Calculated properties

crystal, symmetry, case, theory, remark, result
"AlN(10-10), with one OH on each top Al and one H on each top N, after adsorbing 1.1 HF per nm²", -, 0.93 nm² cell, r2SCAN+rVV10, "a rebuilt layer, which a real surface needn't reach; from a provisional projection; the starting surface has a lower form", "pre-modification mean ICOHP of the back bonds to N that survive, at surface Al that becomes bonded to 1 added F -5.43 eV; average Al-N back-bond ICOHP after surface modification (unbroken bonds, surface Al with 1 added F) -5.69 eV"
bare Co(0001), -, "reaction WF6 → WF5* + F*, 0.84 nm² cell, gas at 10 Pa", transition-state theory on rev-vdW-DF2//r2SCAN+rVV10, this method missed its lab check on sticking probabilities; a higher saddle may lie on the way, "Arrhenius activation energy of the surface reaction starting from the adsorbed state at 250 °C 0.03 eV; log10 k_fwd (k_fwd in s⁻¹, adsorbed reactant) at 250 °C 12.5; common logarithm of the rate coefficient for the reverse process (per second) at 250 °C 9.4; base-10 logarithm of the per-site forward rate in s⁻¹ at 250 °C, assuming no reverse reaction 0.7"
tetragonal BaTiO3, P4mm, P on Ti's site, r2SCAN with HSE06 band edges + a hydrogenic model with r2SCAN's band mass, the perfect host is probably unstable at 0 K; the host's gap is unsure; this method missed its lab check, (0/+) level relative to the valence band maximum 3.31 eV; (0/+) level's depth below the conduction band minimum 0.00 eV
amorphous In-Zn oxide (In:Zn = 1:1), -, "In atom (bonded to 5 O; 2.91 Å from the defect) at an O vacancy holding two H (charge 0; as two H on metals; the missing O was bonded to 3 In and 1 Zn; nearest metals Zn at 1.9 Å, In at 2.1 Å, In at 2.2 Å, In at 2.7 Å and Zn at 3.2 Å)", r2SCAN, not checked against measurements; a learned potential made the glass; with the core hole its sign may differ, initial-state contribution to the In 1s binding energy shift from the average over In atoms in the defect-free film -0.19 eV; initial-state ΔBE(In 1s) vs. the same atom without the defect 0.06 eV
zinc-blende ZnSe, -, "bromine substitutional on selenium, growth conditions chosen to minimise the dopant's formation energy, chemical potentials of -1.57 eV (Br) and -1.7 eV (Se) referenced to the elements", r2SCAN with HSE06 band edges, not checked against measurements, formation energy at the VBM for charge state +1 -1.06 eV; defect formation energy with EF halfway between the VBM and CBM 0.15 eV
RuAl (ruthenium aluminide), Pm-3m, "V on Al's site at the antiphase boundary on (112), fault vector 1/2[11-1], slid laterally off the ideal configuration", PBEsol on r2SCAN geometries, not checked against measurements, "ΔE_seg (site adjacent to the fault plane, nearest position, negative = segregation favored) -0.023 eV"
Na₂CdPb, F-43m, -, RPBE + Boltzmann transport with electron-phonon scattering, the same calculation in r2SCAN missed its lab check, "intrinsic (phonon-limited) resistivity ρ at 295 K 40.4 uOhm cm; electron mean free path λ at 295 K, from the ρλ product and the phonon-limited resistivity 9.39 nm"
the aqueous cleavage of the Nb-O bond of NbO(OH)2-ONbO(OH)2 (a cluster model of Nb2O5) by H3PO4, -, "3 further explicit waters, etchant at 1 mol/L, a path on which the metal first binds the new group", ωB97M-V/C-PCM//B3LYP-D4, "this method missed its lab check; the change with temperature is unreliable; rough, as its top isn't a saddle; the metal has fewer neighbors than in many solids, so may react far more easily than its film; the metal may hold too few waters; ωB97M-V's barriers on metals are below measured ones; forms with a further bridge, which can be much lower, were left out", decadic logarithm of the Eyring–Polanyi rate per bond in s⁻¹ at 80 °C with etchant at 1 mol dm⁻³ 4.5; decadic logarithm of the Eyring–Polanyi rate per bond in s⁻¹ at 160 °C with etchant at 1 mol dm⁻³ 6.0
"free-standing GeO₂(110) thin film (rutile, P42/mnm, 4 cation layers)", -, without adsorbed species, r2SCAN+rVV10, not checked against measurements, mean cation–O bond length for 2-coordinate O at the surface 1.79 angstrom; average net atomic charge (Bader) of surface oxygen with 2 cation neighbors -1.21 e; mean cation–O bond length for 3-coordinate O at the surface 1.91 angstrom; average net atomic charge (Bader) of surface oxygen with 3 cation neighbors -1.27 e
"InGaZnO₄ (amorphous, quench rate = 270 K/ps)", -, "O atom (neighbours Ga at 1.86 Å (which has 4 O), Zn at 1.90 Å (4 O), In at 2.10 Å (4 O); 2.7 Å from the defect) at an O vacancy (charge +1; the missing O was bonded to 2 In and 1 Zn; nearest metals Zn at 1.9 Å, In at 2.2 Å, In at 2.5 Å, Zn at 2.8 Å and Zn at 3.1 Å)", r2SCAN, not checked against measurements; a learned potential made the glass; this form is never the stable one in HSE06, Fermi contact coupling A_iso of ¹⁷O -62.2 MHz; principal ¹⁷O HFCC (smallest in magnitude) -51.5 MHz; ¹⁷O HFC tensor principal value of intermediate magnitude -51.6 MHz; principal value of A(¹⁷O) with the largest magnitude -83.6 MHz
post-reaction complex of the silylation WBr₅ + SiH₄ → W(SiH₃)Br₄ + HBr in the gas phase, -, in the doublet electronic state, PBE0-D3(BJ)//ωB97X-D3(BJ), not checked against measurements; strong spin-orbit coupling is left out, enthalpy relative to the separated reactants at 298 K 37.0 kJ/mol
ε-zirconium dihydride, -, -, optB88-vdW//rev-vdW-DF2, not checked against measurements, harmonic ΔG of formation from Zr(s) + H₂(g) at 200 °C and 1 bar H₂ -0.353 eV atom⁻¹; harmonic ΔG of formation from Zr(s) + H₂(g) at 300 °C and 1 bar H₂ -0.303 eV atom⁻¹; harmonic ΔG of formation from Zr(s) + H₂(g) at 400 °C and 1 bar H₂ -0.252 eV atom⁻¹
non-crystalline ZrO₂, -, "one H2 molecule, most stable location in one simulation box, center-to-nearest-atom distance in undisturbed glass: 2.15 Å, shortest contact: H···O 1.98 Å", r2SCAN+rVV10, "not checked against measurements; a learned potential made the glass; for the intact gas, which may also react with the glass", incorporation energy relative to the isolated gas species (negative if bound) 0.32 eV; ZPE correction to the solution energy 0.16 eV
Si(111) surface covered with adsorbed chlorine, -, "reaction H2(g) + Cl* → H* + HCl(g) (exchange with a surface group; the two bonds swap partners) at a surface Si atom, A = 1.15 nm² per surface cell", rev-vdW-DF2//r2SCAN+rVV10, not checked against measurements, ΔE_ads before reaction (negative if bound) -0.04 eV; ΔE_rxn from the separated reactants to the separated products 0.74 eV; reaction energy excluding product desorption (separated reactants to adsorbed products) 0.57 eV; energy cost of desorbing the gaseous product from the surface 0.16 eV
"plasma-free ALD of Rh metal on Rh(111) by successive pulses of RhH(PF₃)₄, HI and H₂", -, "doses: 10 Pa for 2 s then 100 Pa for 10 s then 100 Pa for 10 s, with 5 s purges", a mean-field microkinetic model on rev-vdW-DF2 (worse than guessing on published processes), "this model missed its lab check; no growth of Rh, with solid Rh2P favoured; that may be false, as this functional puts deposition too far uphill; the precursor alone deposits more if its residues can form a compound", net Rh growth per cycle at 400 °C 0.055 atoms/nm²
ZnO (zinc oxide), P6₃mc, "Ag on Zn's site at the I2 stacking fault on (0001), in the q = -1 charge state", r2SCAN, -, "net atomic charge of Ag from Bader analysis, site nearest the fault plane 0.55 e; d_min(Ag–X) at the site nearest the fault plane, X = any neighboring atom 2.285 angstrom; Bader charge of Ag far from the fault 0.55 e; nearest-neighbor distance of Ag far from the fault 2.281 angstrom"
Ta, Im-3m, "free-standing 1.06 nm diameter [100] nanowire, 16 atoms per repeat", r2SCAN, "magnetic here, unlike the bulk, perhaps spuriously; another spin state competes", highest atom-resolved magnetic moment 0.07 μB; min. on-site moment μ_min (negative if antiparallel to μ_max) 0.01 μB; Σμ_i over all atoms in the 16-atom cell 0.76 μB
gas-phase reaction SbHMe2 → SbMe2 + H, -, -, PBE0-D3(BJ), -, ΔH_diss(298 K) of the bond 269.0 kJ/mol; reaction entropy at a temperature of 298 K and a pressure of 1 bar 112 J/(mol K)
gas-phase ligand-exchange reaction TiI₄ + AlCl₃ → TiClI₃ + AlCl₂I, -, -, r2SCAN-D4//ωB97X-D3(BJ), not checked against measurements, ΔH of reaction at 298 K 2.2 kJ/mol
amorphous In-Ga oxide (In:Ga = 1:1), -, "In atom (bonded to 5 O and 1 H; to 6 O without the defect; 1.97 Å from the defect) at an O vacancy holding two H (charge 0; as two H on metals; the missing O was bonded to 1 In and 2 Ga; nearest metals Ga at 1.8 Å, In at 2.1 Å, Ga at 2.9 Å, Ga at 3.0 Å and Ga at 3.3 Å)", LAK on r2SCAN geometries, "such values missed their lab check, which had only other elements; a learned potential made the glass; includes a lasting rearrangement of the glass; the sign means little, as η is near 1", ¹¹⁵In C_Q -205 MHz
W (tungsten), Im-3m, iodine diffusing interstitially, r2SCAN, "not checked against measurements; the small cell strains the interstitial, raising its energy; the small cell strains the saddle, raising its energy", 3D migration energy barrier Em without zero-point correction 0.42 eV; activation barrier for 3D migration including zero-point vibrational energy 0.40 eV
a-In–Ga–Zn–O with cation ratio In:Ga:Zn = 3:2:1, -, "In atom (with a share of the trapped electrons; neighbours O at 2.20, 2.22, 2.23, 2.41 and 2.61 Å; nearest metal Ga at 2.82 Å; 6.3 Å from the defect) at an O vacancy holding one H (charge -1; as H on metal; the missing O was bonded to 3 In and 1 Ga; nearest metals Ga at 2.0 Å, In at 2.3 Å, In at 2.3 Å, In at 2.8 Å and Zn at 3.5 Å)", LAK on r2SCAN geometries, "such values missed their lab check, which had only other elements; a learned potential made the glass; it may ionize in a larger cell; metals trap two of the electrons, and in HSE06 such forms are almost never as stable as charge +1; includes a lasting rearrangement of the glass", ¹¹⁵In C_Q 232 MHz; asymmetry parameter η of the electric field gradient tensor 0.86
clean C54-TiSi₂(001) surface, -, "reaction [C2H3O2]* + Ru(tmm)(CO)3 → [C2H3O2]Ru(tmm)(CO)2* + CO (Ru(tmm)(CO)3 = tricarbonyl(trimethylenemethane)ruthenium) at a full inhibitor layer of acetic acid (bound by AcOH → C2H3O2* + H*; 3.2 per nm²), A = 1.57 nm² per cell", rev-vdW-DF2//r2SCAN+rVV10, not checked against measurements; the slab has a lower form, "transition-state level, with the zero of energy at the separated reactants 1.20 eV; energy barrier with respect to the adsorbed state 1.82 eV; reaction energy from the separated reactants to the adsorbed products -0.37 eV; ΔE_rxn (separated reactants → separated products) 0.70 eV"
vacuum-separated Hf₀.₅Zr₀.₅O₂ (111) slab containing 5 cation planes and constructed from the non-centrosymmetric orthorhombic structure (space group Pca2_1), -, "c-axis polarization, alternating hafnium and zirconium planes, uptake of 1 OH⁻ per 45 Å² on the positive face and as many H⁺ on the negative face", r2SCAN+rVV10, not checked against measurements, "E_surf (mean of both faces, relative to the crystal and free H2O at 0 K) 1.22 J m⁻²; E_form from bulk monoclinic P21/c and free molecular H₂O at 0 K 385.6 meV per cation; energy of the parent bulk crystal relative to the bulk monoclinic (P21/c) phase 38.7 meV per cation; H₂O adsorption energy per pair of charges placed on the faces, relative to the clean slab (negative if exothermic) -2.481 eV"
2H-tungsten diselenide, P6₃/mmc, interstitial carbon atom, HSE06, a lower state may be missing; this method missed its lab check, highest stable charge state 0.00 e; minimum stable charge q_min -2 e
an isolated pair of neutral Nb and Ba atoms, -, lowest electronic state found, scalar-relativistic r2SCAN, -, highest occupied molecular orbital (HOMO) energy at r = 0.35 Å -3.67 eV; highest occupied molecular orbital (HOMO) energy at r = 0.4 Å -4.42 eV; highest occupied molecular orbital (HOMO) energy at r = 0.45 Å -3.66 eV; highest occupied molecular orbital (HOMO) energy at r = 0.5 Å -4.12 eV; highest occupied molecular orbital (HOMO) energy at r = 0.6 Å -2.67 eV; highest occupied molecular orbital (HOMO) energy at r = 0.7 Å -3.64 eV
"amorphous silicon nitride with 20 at.% incorporated H (SiN:H, simulated as Si₄₄N₆₂H₂₆)", -, "reaction Si-H + CH3OH → Si-OCH3 + H2 of one molecule with one Si-H bond, at one 1.49 Å Si–H bond selected for a low product energy, attacked Si coordinated by 1 H and 3 N, leaving H by 1 Si", rev-vdW-DF2 on r2SCAN+rVV10 geometries, "barely checked against measurements; the glass is a bond-switching model; probably about 0.2 eV too low, to judge by coupled cluster on molecules", transition-state energy relative to the gas-phase molecule and pristine glass 1.36 eV; activation barrier ΔE‡ referenced to the molecule's most stable precursor state at the bond 2.06 eV
Ti-terminated rock-salt TiN(111) / CsCl-type RuAl(110) junction, -, "bottom-up sequence, lattice matching 10:6 (surface cells), largest strain 1.2%, in-plane rotation of close-packed rows 19° per successive crystal", PBEsol, the same calculation in r2SCAN missed its lab check; an idealized interface, work of adhesion between TiN (bottom) and RuAl (top) 4.87 J m⁻²
gaseous SnCl3I, -, -, ωB97X-D3(BJ), -, electric dipole moment 1.53 D
first intermediate in the aqueous cleavage of the Si-O bond of Si(NH2)3-OSiH3 (a cluster model of silicon oxynitride) by H3PO4, -, "3 further explicit waters, etchant at 1 mol/L, associative path; at this point: adduct", ωB97M-V/SMD//B3LYP-D4, -, Wiberg bond order between the central Si and the leaving O 0.68; intrinsic atomic orbital (IAO) charge on the Si center 1.77 e; IAO atomic charge on the departing O atom -1.02 e
α-cristobalite SiO₂(101) surface with 4.9 single silanol groups per nm², -, "Hf atom (bonded to 4 O, and to 2 O of the surface) of intact adsorbed Hf(OMe)4, surface concentration Γ = 0.61 nm⁻²", r2SCAN ΔSCF on r2SCAN+rVV10 geometries, not checked against measurements; less sure for a transition metal in a compound, core-level Hf 4f7/2 binding-energy shift (relative to Hf bonded to 4 O in gaseous Hf(OMe)4) 0.17 eV; initial-state part of the Hf 4f7/2 shift (relative to Hf bonded to 4 O in gaseous Hf(OMe)4) 0.86 eV; final-state (screening) part of the Hf 4f7/2 shift (relative to Hf bonded to 4 O in gaseous Hf(OMe)4) -0.69 eV
"hydroxylated α-Al2O3(0001), with 15.3 bridging OH per nm²", -, "band of the O-H stretch of hydrogen-bonded OH bonded to two Al (one mode per cell) at the reacting site before the step O-H* + SiMe3Cl → O-SiMe3* + HCl, 1.4 nm² cell", r2SCAN+rVV10, such values missed their lab check in r2SCAN+rVV10; rough for a hydrogen-bonded group, Morse-corrected vibrational frequency 3375 cm^-1